Calculations on orthorhombic SrZn2AsN in Cmcm, No. 63 with DFT (r2SCAN) yield an electron effective mass m* of 0.20 m0.

Calculations on orthorhombic LaCuAl in Pnma, No. 62 with DFT (r2SCAN) yield a CIELAB lightness L* of 81, a color coordinate a* of -1, a yellowness (b*) of -2 and a C* of 3.

Calculations on manganotapiolite (MnTa2O6) with r2SCAN+U yield a Mn 3d orbital occupancy per atom of 5.1, a centroid of the occupied Mn 3d PDOS (E_VBM = 0) of -2.27 eV, a Ta 5d orbital occupancy per atom of 2.3, a centroid of the occupied Ta 5d PDOS (E_VBM = 0) of -5.14 eV, an O 2p orbital occupancy per atom of 5.0 and a centroid of the occupied O 2p PDOS (E_VBM = 0) of -3.81 eV.

Calculations on orthorhombic Ru5Ga6 in Immm, No. 71 with DFT (r2SCAN) yield a formation energy per atom of -0.3 eV atom⁻¹.

Calculations on tetragonal Ca2NiRhSi2 in P-4m2, No. 115 with DFT (r2SCAN) yield an average partial charge on calcium by Bader partitioning of 1.32 e, an average partial charge on nickel by Bader partitioning of -0.40 e, an average partial charge on rhodium by Bader partitioning of -1.23 e and an average partial charge on silicon by Bader partitioning of -0.51 e.

Calculations on monoclinic PbPaF7 in P21/m, No. 11 with DFT (r2SCAN) yield a V/N of 15 Å^3/atom.

Calculations on trigonal NaPuBe2H8 in P-3, No. 147 with hybrid DFT (HSE06) yield a theoretical E_g^dir of 1.99 eV.

With r2SCAN shifted to the HSE06 gap, we obtain for leonardsenite (MgAlF5·2H2O) a refractive index in the long-wavelength limit of 1.39, an ε_∞ of 1.92, a refractive index n (λ = 589 nm) of 1.39, a double refraction at long wavelengths of 0.036, a birefringence (λ = 589 nm) of 0.036 and an Abbe number (ν_d) of 120.

Calculations on rhombohedral MgTeO3·6H2O in R3, No. 146 with r2SCAN+rVV10 yield an E_above_hull of 0.0 meV/atom, a cohesive energy of 3.79 eV atom⁻¹, a mass per unit volume of 2.53 g/cm³ and an E_form (SOC) of -1.266 eV atom⁻¹.

Calculations on monoclinic Sc2Hf4In3N3 in C2/c, No. 15 with DFT (r2SCAN) yield a density of electronic states at ε_F of 0.26 per eV per atom.

With DFT (r2SCAN), we obtain for orthorhombic Y4GaGe3 in Pmm2, No. 25 a C44 of 55.0 GPa, a C55 of 42.3 GPa and a C66 of 90.7 GPa.

With r2SCAN+U, we obtain for trigonal U2NpO6 in P-3m1, No. 164 an electron effective mass in the ab plane of 3.1 m0.